[PBE] PdCuPtSn (F-43m): density ρ = 12.56 g cm⁻³, average nearest-neighbor distance = 2.749 angstrom, unit cell dimension a = 6.348 angstrom, avg. NN distance at the Pd site (8 neighbors) = 2.749 angstrom